First-principles data

Within PBEsol, ZrSiTe [P4/nmm, no. 129] is found to have a smallest principal value of the phonon-limited resistivity tensor at 300 K with spin-orbit coupling (SOC) of 21.27 μΩ-cm, a maximum-to-minimum directional resistivity ratio including the spin-orbit interaction of 4.12, an electrical resistivity due to phonon scattering at 77 K in the Ziman approximation, with spin-orbit interaction of 3.40 μΩ-cm, a relative temperature coefficient of the electron-phonon resistivity, d(ln ρ)/dT, at 300 K with spin-orbit coupling (SOC) of 0.388 % per K, a Drude relaxation time at 300 K with spin-orbit coupling of 54.0 fs and a ħω_p (PBEsol+SOC) of 1.78 eV.